First-principles data

4H-SiC, defect pair of a sulfur-on-carbon substitution and a gallium-on-silicon substitution (S_C–Ga_Si), 4H polytype, charge +1, Cs symmetry; RPBE at r2SCAN's lattice; mean distance from S to 3 Si neighbours (for the defect's S): 2.158 Å
Si, defect pair of a substitutional sulfur atom and a substitutional arsenic atom (S_Si–As_Si), charge +1, C3v symmetry; HSE06 at r2SCAN's lattice; mean distance from S to 3 Si neighbours (for the defect's S, 64-site cell, one k-point): 2.277 Å